Calculated properties

HSE06+D3(BJ) predicts that neutral S on the Se site (site 3 of 3) in Nb$_{2}$SSe$_{3}$ (P-6m2) (36-atom cell, from the pure elements) (remark: doubtful: it includes the strain energy of another functional's geometry) has a ΔE$_{f}$ of -0.38 eV.